Crystal & Symmetry & System & Method & Remark & Result \\
\hline
Sc4ZnAl3 & R-3m & - & r2SCAN, from the Fermi surface & - & directionally averaged Drude plasma energy 3.48 eV \\
Co2MnSn & Fm-3m & interstitial B & r²SCAN & sensitive to the k-mesh & binding energy of a single interstitial B atom -1.55 eV \\
LaRh$_2$Ge & Cmcm, orthorhombic & - & r²SCAN & - & density 8.85 g/cm³; E$_{hull}$ (compound itself excluded from the hull) -38 meV atom⁻¹; cohesive energy of the solid 5.60 eV/atom; density of states at the Fermi energy 0.42 per eV per atom \\
Li$_{32}$Ta$_{31}$VO$_{64}$ & P$\bar{6}$m2, hexagonal & - & HSE06 & - & theoretical bandgap energy 2.3 eV \\